DFT results

## Ba3LaS4 (P2/c), neutral Ba vacancy (site 3 of 3), 32-atom cell
HSE12 results
average DOS within approximately ±0.4 eV of the Fermi level: 0.205 states/eV per atom

## La₂HfRh₄Ge₃ (P-4m2), neutral interstitial Hf, 30-atom supercell
r2SCAN+SOC results
average DOS within approximately ±0.4 eV of the Fermi level: 0.552 states/eV per atom

## Sc₂PAs (P4/mmm), Sn substitutional on As, sublattice concentration 1/8
r2SCAN+rVV10 results
average DOS within approximately ±0.4 eV of the Fermi level: 0.198 states/eV per atom

## Y₆In₂O (Fm-3m), Si substitutional on In, sublattice concentration 1/8
r2SCAN+rVV10 results
average DOS within approximately ±0.4 eV of the Fermi level: 0.885 states/eV per atom

## Rh₃Ni (Pm-3m), Ag substitutional on Ni, sublattice concentration 1/8
GAM results
average DOS within approximately ±0.4 eV of the Fermi level: 1.314 states/eV per atom
spin polarization near E_F: -27.41 %
largest local magnetic moment (spin contribution): 0.959 Bohr magnetons

## Mg₂NbRh₄In (P4/mmm), Au substitutional on Rh, sublattice concentration 1/16
DFT-PBEsol results
average DOS within approximately ±0.4 eV of the Fermi level: 0.461 states/eV per atom

## ScHfZnIn (P4mm), Hg substituting for Zn, 1 in 8
optPBE-vdW results
average DOS within approximately ±0.4 eV of the Fermi level: 0.820 states/eV per atom

## Zr₃InC (Cmcm), Sn substitutional on In, sublattice concentration 1/6
DFT-PBEsol results
average DOS within approximately ±0.4 eV of the Fermi level: 0.666 states/eV per atom